DFT results

Crystal, Symmetry, Functional, Formation enthalpy [eV per atom]
Cs2MnVI6, Fm-3m, r2SCAN+U+rVV10, -1.2